DFT results

the first transition state in the aqueous cleavage of the Si-O bond of Si(OSiH3)(OH)2-OSiH3 (a cluster model of SiO2) by water (helped by ethylenediamine), 3 further explicit waters, etchant at 1 mol/L, associative path; at this point: Si-O forms and 2 H transfers
functional: ωB97M-V/SMD//B3LYP-D4
Wiberg bond index (WBI) for the Si-O bond to the departing group: 0.58
partial charge on the central Si from IAO population analysis: 1.85 e
partial charge on the leaving oxygen from intrinsic atomic orbital analysis: -1.04 e
WBI of the forming Si–O bond: 0.41

first transition state in the aqueous cleavage of the Si-O bond of Si(OSiH3)2(NH2)-OSiH3 (a cluster model of silicon oxynitride) by HF, 3 further explicit waters, etchant at 1 mol/L, associative path; at this point: Si-F forms
functional: ωB97M-V/SMD//B3LYP-D4
Wiberg bond index (WBI) for the Si-O bond to the departing group: 0.76
partial charge on the central Si from IAO population analysis: 1.91 e
partial charge on the leaving oxygen from intrinsic atomic orbital analysis: -1.00 e
WBI of the forming Si–F bond: 0.16

the fourth transition state in the aqueous cleavage of the Si-O bond of Si(OSiH3)F2-OSiH3 (a cluster model of SiO2) by H2PO4⁻, 3 further explicit waters, etchant at 1 mol/L, associative path; at this point: H transfer
functional: ωB97M-V/SMD//B3LYP-D4
Wiberg bond index (WBI) for the Si-O bond to the departing group: 0.38
partial charge on the central Si from IAO population analysis: 1.89 e
partial charge on the leaving oxygen from intrinsic atomic orbital analysis: -0.84 e

intermediate in the aqueous cleavage of the Si-O bond of Si(NH2)2(OH)-OSiH3 (a cluster model of silicon oxynitride) by OH⁻, 3 further explicit waters, etchant at 1 mol/L, associative path; at this point: adduct
functional: ωB97M-V/SMD//B3LYP-D4
Wiberg bond index (WBI) for the Si-O bond to the departing group: 0.48
partial charge on the central Si from IAO population analysis: 1.78 e
partial charge on the leaving oxygen from intrinsic atomic orbital analysis: -1.02 e